Computed values

## amorphous GaZnO_x (Ga/Zn = 1/5), Zn atom (bonded to 4 O; 3.46 Å from the defect) at an O vacancy holding one H (charge -1; as H on metal; the missing O was bonded to 2 Ga and 1 Zn; nearest metals Ga at 1.4 Å, Ga at 1.6 Å, Zn at 1.7 Å, Zn at 3.2 Å and Zn at 3.3 Å)
HSE06 on r2SCAN geometries results
remark: such values missed their lab check; a learned potential made the glass; it may ionize in a larger cell; metals trap two of the electrons, and in HSE06 such forms are almost never as stable as charge +1
quadrupole coupling C_Q of ⁶⁷Zn: 19.4 MHz